Computed values

crystal & space group & theory & remark & ω$_{max}$(Γ) [cm⁻¹] \\
\hline
CdTlSbCl$_6$ & P312 & MACE-MPA-0 (machine-learned potential) & without LO-TO splitting & 244 \\